Computed values

r2SCAN+rVV10 predicts that Hf2InN (P63/mmc) has an electronic DOS in a window of about ±0.2 eV centered on the Fermi energy of 0.339 states/eV per atom.